Y₃MnO₇ (space group No. 20)
functional: r2SCAN+U
hole mass (along c): 1.9 m_e
hole mass (along a): 3.1 m_e
hole mass (along b): 12 m_e

Cs2TeO3 (space group P321)
functional: r2SCAN+rVV10
hole mass (in the ab plane): 5.9 m_e
hole mass (along c): 2.2 m_e

HgIn₂Te₂Se₂ (space group No. 1)
functional: r2SCAN+rVV10
hole mass (at 9° from [1−11]): 0.21 m_e
hole mass (at 15° from a): 0.85 m_e
hole mass (at 21° from the normal to the ac plane): 2.8 m_e

Tl₂SeO₄ (space group No. 19)
functional: r2SCAN
hole mass (along b): 2.2 m_e
hole mass (along a): 2.3 m_e
hole mass (along c): 8.8 m_e

SnGe2Se6 (space group C2/c)
functional: r2SCAN+rVV10
hole mass (at 18° from the normal to the bc plane): 0.88 m_e
hole mass (along b): 1.1 m_e
hole mass (at 18° from c): 1.8 m_e

Cs2Mg(H2P2O7)2·2H2O (space group P-1)
functional: r2SCAN
hole mass (at 3° from b): 19 m_e

C₄H₆FKN₂O₆S (space group No. 2)
functional: r2SCAN+rVV10
hole mass (at 10° from [101]): 8.3 m_e
hole mass (at 11° from [1−10]): 31 m_e
hole mass (at 12° from [11−1]): 35 m_e

LiTlTmCl₅ (space group No. 15)
functional: r2SCAN+rVV10
hole mass (at 18° from the normal to the bc plane): 0.60 m_e
hole mass (along b): 2.0 m_e
hole mass (at 18° from c): 7.8 m_e

RbLiU₂Se₅ (space group No. 140)
functional: r2SCAN+rVV10
hole mass (in the ab plane): 2.0 m_e
hole mass (along c): 7.5 m_e

CrZrTaO6 (space group P42nm)
functional: r2SCAN+U
hole mass (in the ab plane): 5.8 m_e
hole mass (along c): 12 m_e

CsCuMgS₂ (space group No. 67)
functional: r2SCAN+rVV10
hole mass (along a): 0.65 m_e
hole mass (along c): 2.1 m_e
hole mass (along b): 47 m_e

Tl₂CoNp₃O₁₂ (space group No. 12)
functional: r2SCAN
hole mass (along b): 8.6 m_e
hole mass (at 22° from [101]): 12 m_e
hole mass (at 10° from [10−1]): 21 m_e

C₁₁H₇ClO₃ (space group No. 2)
functional: r2SCAN+rVV10
hole mass (along [110]): 2.7 m_e

BiMnCl₆ (space group No. 5)
functional: r2SCAN+U+rVV10
hole mass (at 10° from [101]): 1.1 m_e
hole mass (along b): 2.4 m_e
hole mass (at 6° from [10−1]): 37 m_e

AcIrF7 (space group P21)
functional: r2SCAN
hole mass (along b): 8.6 m_e

C₁₀H₁₄BrN₃O₂ (space group No. 9)
functional: r2SCAN+rVV10
hole mass (at 4° from a): 1.6 m_e
hole mass (at 4° from the normal to the ab plane): 22 m_e

As₂Te₃O₁₁ (space group No. 2)
functional: r2SCAN+rVV10
hole mass (at 19° from [110]): 1.6 m_e
hole mass (at 19° from the normal to the bc plane): 2.1 m_e
hole mass (at 16° from the normal to the ab plane): 6.4 m_e

Li₂MgRuO₄ (space group No. 10)
functional: r2SCAN
hole mass (along b): 1.5 m_e
hole mass (along [101]): 2.7 m_e

KNaSe (space group No. 62)
functional: r2SCAN+rVV10
hole mass (along a): 1.4 m_e
hole mass (along c): 2.9 m_e
hole mass (along b): 3.6 m_e

C₇H₅FN₂S (space group No. 14)
functional: r2SCAN+rVV10
hole mass (along b): 2.2 m_e
hole mass (at 11° from a): 5.9 m_e
hole mass (at 11° from the normal to the ab plane): 31 m_e

YCrTiO₆ (space group No. 9)
functional: r2SCAN+U
hole mass (at 12° from [10−1]): 5.4 m_e
hole mass (along b): 7.6 m_e
hole mass (at 24° from [101]): 11 m_e

C12H12N2O2 (space group C2/c)
functional: r2SCAN+rVV10
hole mass (along a): 5.0 m_e
hole mass (along b): 7.5 m_e

CsUO₃Cl (space group No. 11)
functional: r2SCAN
hole mass (along b): 2.5 m_e
hole mass (at 2° from a): 18 m_e

LaCeGeI2 (space group P3m1)
functional: r2SCAN+rVV10
hole mass (in the ab plane): 44 m_e